Calculated properties

## 2H-tungsten diselenide (space group P6₃/mmc, hexagonal), phosphorus at an interstitial site, under the most favorable growth conditions for the defect
r2SCAN+rVV10 with HSE06 band edges results
defect formation energy with E_F halfway between the VBM and CBM: 2.53 eV

## GaAlN2 (space group P3m1), Ga vacancy, in the growth that favours it most
r2SCAN with HSE06 band edges results
defect formation energy with E_F halfway between the VBM and CBM: 6.76 eV